First-principles data

excess hydrogen atom in a-Ru72B28, one structural model, bottleneck (highest saddle) of the easiest percolating pathway, distances to Ru: 1.69, 1.70, 1.78 Å by r²SCAN (remark: a learned potential made the glass) → imaginary wavenumber of H with the host held fixed, lowest of its three modes 500 cm^-1, H local vibrational mode (LVM) frequency (middle of three, fixed host) 1290 cm^-1, H vibrational frequency (frozen host, highest of three modes) 1873 cm^-1